Crystal  Space group  Case  Functional  Remark  Mean electron effective mass [m_e]
CuPtF6  P-1  -  HISS  -  2.45
ScNbO4  P-4m2  -  TPSS  doubtful  0.63
Sr2Bi2O7  C2/m  lattice parameters set to Ba2Bi2O7 values  r²SCAN  -  0.50
Ba4Hf3O10  I4/mmm  -  mTASK  -  0.53
GeS2  P4_2/nmc  pressure: 4 GPa  rVV10  -  0.19
beta-RbCuC2  -  -  GGA-PBEsol  -  0.48
Mg2MnCdSeTe3  Pm  -  HSE  not the ground state  0.17
MgCdZn4O6  P3m1  -  r²SCAN  -  0.21
CaTiIrAl  F-43m  -  GGA-PBEsol  doubtful  0.38
cristobalite-type GeO2  P4_12_12  -  r²SCAN  -  0.45
SrSnS2  R-3m  -  HSE  -  0.28
C22H12S4  P-1  pressure: 3 GPa  DFT-LDA  -  2.94
CdAl2O4  P2_1/m  (001) in-plane biaxial strain of -2%  r²SCAN  -  0.40
Ag2BaNb2O7  I4/mmm  -  TASK  -  0.53
Pb2SnTiO6  P4/mmm  -  rSCAN  doubtful  0.76
CsKInBi  R3m  pressure: 2 GPa  r²SCAN  -  0.38